First-principles data

clean Ru(0001), tetrakis(dimethylamido)hafnium adsorbed on a full inhibitor layer of butylamine (bound by BuNH2 → C4H10N* + ½ H2; 2.5 per nm²), simulation cell cross-section 1.57 nm² | r2SCAN+rVV10 | nearest-neighbor distance from the molecule's H to surface Ru 2.82 angstrom | vertical position of the precursor's Hf atom relative to the topmost non-hydrogen atom of the unperturbed layer, positive above 1.6 angstrom | net Bader charge of the adsorbed molecule -0.02 e
methylated amorphous SiO2 (a model of SiOCH), with 2.8 Si-CH3 and 1.4 OH per nm², carrying the product of O-H* + Ru(EtCp)2 → O-Ru(EtCp)* + EtCpH, H2 adsorbed, simulation cell cross-section 1.45 nm² | r2SCAN+rVV10 (remark: one patch of a glass that a learned potential made; the precursor's own reaction is doubtful; the slab may have a lower form) | nearest-neighbor distance from the molecule's H to surface Ru 1.72 angstrom | increase in d(H-H) over its gas-phase value for the adsorbed molecule's most stretched H-H bond 15 % | net Bader charge of the adsorbed molecule -0.03 e
Si(100)-(2×1), with one H on each dimer atom, carrying the product of Si-H* + RuCpEt(CO)2 → Si-RuEt(CO)2* + CpH, H2 adsorbed, simulation cell cross-section 1.18 nm² | r2SCAN+rVV10 (remark: includes a rearrangement of the surface) | nearest-neighbor distance from the molecule's H to surface Ru 1.84 angstrom | increase in d(H-H) over its gas-phase value for the adsorbed molecule's most stretched H-H bond 10 %